First-principles data

r2SCAN+rVV10 gives PaBa2KS5 (Immm) a field gradient Vzz (K) of 1.04 ×10²¹ V/m², a field gradient's asymmetry (K) of 0.57, a quadrupole coupling size (K) of 1.52 MHz, a highest NQR line (K) of 0.801 MHz, a field gradient Vzz (Ba) of -7.06 ×10²¹ V/m² and a field gradient's asymmetry (Ba) of 0.44.

r2SCAN+rVV10 predicts that Cs3Zr2Cl9 (P63/mmc) has a field gradient Vzz (Zr) of -11.0 ×10²¹ V/m², a field gradient's asymmetry (Zr) of 0.00, a quadrupole coupling size (Zr) of 46.7 MHz and a highest NQR line (Zr) of 14.0 MHz.

r2SCAN gives FeCuIO6 (Pc) a field gradient Vzz (I) of -3.49 ×10²¹ V/m², a field gradient's asymmetry (I) of 0.70, a quadrupole coupling size (I) of 58.0 MHz and a highest NQR line (I) of 16.1 MHz.

r2SCAN predicts that scheelite-type yttrium vanadate has a field gradient Vzz (Y) of -3.54 ×10²¹ V/m², a field gradient's asymmetry (Y) of 0.00, a field gradient Vzz (V) of 5.03 ×10²¹ V/m², a field gradient's asymmetry (V) of 0.00, a quadrupole coupling size (V) of 6.32 MHz and a highest NQR line (V) of 1.35 MHz.